Computed values

At the MACE-MPA-0 (machine-learned potential) level, the (11-20) surface plane of Cd2AsCl (#156) (d_slab = 9.0 Å) shows a surface energy of 0.05 J/m².

According to PBE, the (010) surface plane of WIrO4 (#65) (d_slab = 10.1 Å) has a surface energy of 0.85 J/m².

At the WC level, the (111) surface of AuCu3-type ScIn3 (Pm-3m) (5.1 Å film) (remark: doubtful: it includes the strain energy of another functional's geometry) shows a surface energy of 0.87 J/m².

According to PET-OMAD-S (machine-learned potential), the (100) surface plane of GaAl2NAs2 (#44) (d_slab = 7.6 Å) has a surface energy of 0.66 J/m².

At the r2SCAN level, the (010) surface plane of CuAl3 (#12) (d_slab = 8.4 Å) shows a surface energy of 1.03 J/m².

At the PET-MAD-S 1.6 (machine-learned potential) level, the (010) surface plane of MnP-type platinum monosilicide (d_slab = 7.2 Å) shows a surface energy of 1.60 J/m².

At the PBE level, the (10-10) surface plane of AuCuSn2 (#164) (d_slab = 11.2 Å) shows a surface energy of 0.63 J/m².

According to PBE, the (11-20) surface plane of Al3PAs2 (#156) (d_slab = 5.9 Å) (remark: doubtful: it includes the strain energy of another functional's geometry) has a surface energy of 0.83 J/m².

According to revPBE, the (11-20) surface plane of NbAlMo (#156) (d_slab = 4.5 Å) (remark: doubtful: it includes the strain energy of another functional's geometry) has a surface energy of 2.15 J/m².

According to r2SCAN, the (100) surface plane of ordered Si1.5Ge0.5C (#119) (d_slab = 6.5 Å) has a surface energy of 1.39 J/m².

According to PET-MAD-S 1.6 (machine-learned potential), the (110) surface plane of beta-mercury(II) sulfide (#216) (d_slab = 12.5 Å) has a surface energy of 0.23 J/m².

At the SevenNet-0 (machine-learned potential) level, the (001) surface of rutile VO2 (P42/mnm) (5.7 Å film) shows a surface energy of 0.97 J/m².